Compound; Symmetry; Case; Method; Remark; Result
Mn2NiPt9; P-3m1; -; DFT-PBEsol; -; lowest optical phonon at the zone centre (negative if imaginary) 74.08 cm⁻¹
ordered BaTe0.2Se0.8; Immm; -; DFT-PBEsol; -; static permittivity 14.1
ScAgS2 (scandium silver sulfide); P-3m1; -; BEEF-vdW; without LO-TO splitting; top optical phonon 304 cm⁻¹
YInCu2O4 (yttrium indium copper oxide); P-3m1; m/n superlattice, m = 1, n = 1; DFT (LDA); -; calculated band gap 0.58 eV
SnPbSe4O12; P-1; -; PBEsol+D3(BJ); -; "hole mass (harmonic mean over directions) 2.631 m_e; energy of mixing from SnSe2O6 and PbSe2O6 in the P21/c structure 0.326 meV/atom"
LiTlC (lithium thallium carbide); F-43m; -; DFT-HSE06; -; calculated band gap 0.00 eV
tetragonal PbTiO3; P4mm; +2% uniaxial strain along [100]; DFT-r2SCAN; -; calculated band gap 2.11 eV
Sr4Ir2Pt2C3N; Fmmm; -; DFT-r2SCAN; -; mean distance from C to its 2 nearest neighbours 1.905 Å
RbNaMg2As2 (rubidium sodium magnesium arsenide); P4mm; lattice fixed to that of KNaMg2As2; DFT-HSE06; -; calculated smallest direct gap 1.691 eV
GeSi10C; P3m1; -; DFT-PBEsol; without LO-TO splitting; top optical phonon 719 cm⁻¹
Ba2CuAuO4 (barium copper gold oxide); C2/m; -; DFT-PBEsol; without LO-TO splitting; top optical phonon 618 cm⁻¹
MgTaIrZn intermetallic; F-43m; -; rVV10; -; volume 16.1 Å³ per atom
In2Si2S3O3; P1; -2% uniaxial strain along [001]; DFT-r2SCAN; -; volume 17.1 Å³ per atom
Hg2ZnSeTe2; Imm2; -; DFT-HSE06; -; energy of formation -0.41 eV per atom
Y3PS2; P-3m1; -; DFT-r2SCAN; -; "lattice constant a 3.951 Å; lattice constant c 9.646 Å; density 4.606 g/cm³; mean distance to the nearest neighbour 2.772 Å; mean distance from P to its 6 nearest neighbours 2.769 Å"
ScCo4Zn intermetallic; F-43m; +4.5% [111] uniaxial strain, lateral dimensions fixed; DFT-PBEsol; -; lowest optical phonon at the zone centre (negative if imaginary) 113.2 cm⁻¹
Rb3AgTe (rubidium silver telluride); P6_3/m; lattice fixed to that of Cs3AgTe; DFT-r2SCAN; without LO-TO splitting; top optical phonon 136 cm⁻¹
LiAgGa2S4 (lithium silver gallium sulfide); I-4; -; DFT-PBEsol; -; energy of formation -0.79 eV per atom
MnWF6 (manganese tungsten fluoride); R-3; -; PET-OMat-S (machine-learned potential); -; "shear modulus (Hill average) 13.26 GPa; Young's modulus (Hill average) 29.67 GPa; elastic constant C11 27.71 GPa; elastic constant C12 -5.60 GPa; elastic constant C13 12.16 GPa; elastic constant C33 41.72 GPa"
Sr2NbO4 (strontium niobium oxide); I4/mmm; -; DFT-r2SCAN; -; volume 14.6 Å³ per atom
NbNi5 intermetallic; F-43m; P = 6 GPa; PBEsol+DMFT; -; "largest lasting moment of a d shell in the paramagnet 0.166 μB; largest instantaneous moment of a d shell 1.752 μB; mass enhancement of the quasiparticles 1.552"
AgCd2GaS4 (silver cadmium gallium sulfide); I-42m; -; DFT-PBEsol; doubtful; "mean electronic relative permittivity 6.942; long-wavelength refractive index (mean over directions) 2.635"
Ni2SiO4; Fd-3m; -1.5% biaxial strain in the (111) plane; DFT-PBEsol; -; lowest optical phonon at the zone centre (negative if imaginary) 164.3 cm⁻¹
LaAg2Al2 intermetallic; I4/mmm; -; DFT-PBEsol; -; density of states within about 0.2 eV of the Fermi level 0.633 states/eV per atom